Calculations on Ge1 O3 Ra1 (P212121, #19) with r2SCAN yield a density of 6.34 g/cm³, an energy above competing phases of 5 meV/atom and a cohesive energy of 5.20 eV/atom.
With r2SCAN, we obtain for As2 Hf1 Te2 Zr2 (R-3m, #166) a density of 7.29 g/cm³, an energy above competing phases of 33 meV/atom, a cohesive energy of 5.16 eV/atom and a states at Fermi level of 0.41 per eV per atom.
With r2SCAN, we obtain for Br4 S1 Se1 Tl8 (I-4, #82) a density of 7.39 g/cm³, an energy above competing phases of 51 meV/atom and a cohesive energy of 2.67 eV/atom.
Calculations on Bi3 La4 (I4/mmm, #139) with r²SCAN+rVV10 yield a density of 7.89 g/cm³, an energy above competing phases of 11 meV/atom, a cohesive energy of 4.62 eV/atom and a states at Fermi level of 0.49 per eV per atom.
Calculations on YMnCo4 (I-4m2) with r2SCAN yield a density of 7.52 g/cm³, an energy above competing phases of 28 meV/atom, a cohesive energy of 4.48 eV/atom and a states at Fermi level of 0.77 per eV per atom.
Calculations on Na2As (I4/mcm) with r2SCAN yield a density of 2.58 g/cm³, an energy above competing phases of 113 meV/atom, a cohesive energy of 2.11 eV/atom and a states at Fermi level of 0.37 per eV per atom.
With r2SCAN, we obtain for Cs4BiSb3 (P-1) a density of 4.71 g/cm³, an energy above competing phases of 0 meV/atom and a cohesive energy of 2.18 eV/atom.
Calculations on CsY2BiO6 (R-3) with r2SCAN yield a density of 4.79 g/cm³ and a cohesive energy of 5.29 eV/atom.
Calculations on alpha-niobium dioxide with r2SCAN yield a density of 5.88 g/cm³, an energy above competing phases of -20 meV/atom and a cohesive energy of 6.83 eV/atom. Measurements on NbO2 (I41/a) find a density of 5.9 g/cm³ (X-ray) and a cohesive energy of 6.9272 eV per atom (tetragonal, 0 K).
Calculations on Ba3 Cu2 O5 (Cmcm, #63) with r²SCAN+U yield a density of 6.08 g/cm³.
Calculations on Na4Ni2Si19 (P4232) with HSE06 yield a density of 2.77 g/cm³ and an energy above competing phases of 213 meV/atom.
Calculations on LaIn(BO3)2 (R-3) with r2SCAN yield a density of 5.08 g/cm³, an energy above competing phases of 26 meV/atom and a cohesive energy of 6.37 eV/atom.